Cu4Si4Y3 [#12] by HSE -> near-Fermi-level density of states (DOS, window half-width ≈ 0.4 eV) 0.180 states/eV per atom
2H-CuO2Y [#194] by HSEsol -> calculated widest gap in the density of states around E_F 3.926 eV, calculated gap between the highest occupied and lowest unoccupied levels 3.926 eV; vs experimental value: CuO2Y (phase not stated): optical gap 3.5 eV
BaYAgTe3 [Cmcm], As substituting for Te (3-fold site), 1 in 18 by r2SCAN+D3(BJ)+SOC (remark: doubtful: it includes the strain energy of another functional's geometry) -> substitution energy E_sub 1.55 eV
Hf3Sc3Rh4In6 [Amm2] by GGA-PBEsol -> formation energy per atom -0.65 eV/atom
KTlSe3 [Cmc21], (110) surface, 12.0 Å film by HSE -> calculated E_g (direct) 1.731 eV
MgO5V2 [#63], Cd_V center, x_Cd = 25% by GGA-PBEsol -> total spin moment per cell 1 Bohr magnetons, maximum site-projected spin moment 0.475 Bohr magnetons
Ag4Au5Pt [#123], (110) facet, d_slab = 8.1 Å by r²SCAN -> vacuum work function 4.73 eV
Fe3Ni5 [R3m] by r²SCAN -> net magnetic moment μ 1.51 Bohr magnetons per atom
cesium tribromide (CsBr3) [#166], (11-20) facet, d_slab = 6.4 Å by r²SCAN -> γ_surf 0.08 J m-2
rhombohedral AlBiO3 by r2SCAN+D3(BJ) -> calculated widest gap in the density of states around E_F 3.385 eV, calculated gap between the highest occupied and lowest unoccupied levels 3.385 eV
MgRh2 [#227], In_Mg center, site fraction 1/8 by r²SCAN -> unit-cell parameter a 7.246 Å, doped-site bond distance d_avg, averaged over the 16 nearest neighbours 3.044 Å, per-atom volume change ΔV/V_0 0.367 %
As4Hf4Ir3Rh [#215] by HSE (remark: doubtful: it includes the strain energy of another functional's geometry) -> ΔH_mix relative to HfRhAs (F-43m) and HfIrAs (F-43m) -1.082 meV/atom
Pd5Ni [R32], Cd substituting for Pd (next to 3 Ni and 9 Pd), 1 in 20 by HSE -> near-Fermi-level density of states (DOS, window half-width ≈ 0.4 eV) 0.608 states/eV per atom, spin polarisation in the vicinity of the Fermi level -43.02 %, total spin moment per cell 8.99 Bohr magnetons, maximum site-projected spin moment 1.566 Bohr magnetons
Ca3Ni7Pt2 [#166], Ni_Pt^× center, 36 atoms per supercell, pure elements as reference by HSE (remark: doubtful: it includes the strain energy of another functional's geometry) -> defect formation energy 0.34 eV
SrY3Zn4 [#123] by r²SCAN -> unit-cell parameter a 5.160 Å, unit-cell parameter c 7.202 Å
ZrGa2-type Al2Ti, Ru_Al center (site 1 of 3), x_Ru = 6.25% by r²SCAN -> near-Fermi-level density of states (DOS, window half-width ≈ 0.4 eV) 0.527 states/eV per atom